According to HSE06+D3(BJ), Au2N4TeSe (space group P1) has an average volume per atom of 23.8 A^3/atom.

At the DFT (r2SCAN) level, Mn3WFe2B4 (space group Amm2) (remark: doubtful: it includes the strain energy of another functional's geometry) shows an E_mix (ref. Mn2FeB2 and W2FeB2, both P4/mbm) of -9.704 meV/atom.

At the hybrid DFT (HSE06) level, a Mg2NiSi(10-10) slab (space group P63/mmc) (film 7.1 angstroms in thickness) shows a N(E) within ~0.4 eV of EF of 0.322 states/eV per atom.

At the DFT-PBEsol level, Nb4Mo3Ru7 (space group P2/m) shows a N(E) within ~0.4 eV of EF of 0.710 states/eV per atom.

At the N12 level, Zr substituting for Au in B11 TiAu (space group P4/nmm) (6.25% Zr) shows a N(E) within ~0.4 eV of EF of 0.804 states/eV per atom.

At the SOGGA level, ZrTaAlC (space group Imm2) shows a N(E) within ~0.4 eV of EF of 0.331 states/eV per atom.

At the r2SCAN+rVV10 level, selenium incorporated on the carbon sublattice in Nb3Al2C (space group P4132) (1 out of 4) (remark: doubtful: it includes the strain energy of another functional's geometry) shows a substitution energy E_sub of 1.57 eV.

At the DFT-PBEsol level, BaCdOS (space group P63mc) shows a Hill-averaged shear modulus GH of 22.06 GPa, a Hill Young's modulus EH of 58.59 GPa, an elastic constant C11 of 95.96 GPa, an elastic constant C12 of 51.39 GPa and an elastic constant C13 of 41.64 GPa.

According to DFT (r2SCAN), a neutral S vacancy (site 1 of 5) in Pb3Cd3S5Se (space group P1) (24-atom cell, from the pure elements) has a formation enthalpy of 2.77 eV.

At the v2-sregTM level, the (100) surface of NbZnGa (space group P4/nmm) (9.2 Å film) shows a N(E) within ~0.2 eV of EF of 0.582 states/eV per atom.

According to HSE12s, the (001) surface of SrSeO4 (space group P21/c) (6.9 Å film) has a calculated band gap Eg of 6.31 eV.

At the DFT-PBEsol level, TiVRhGa (space group F-43m) shows a ΘD (elastic) of 465.5 K.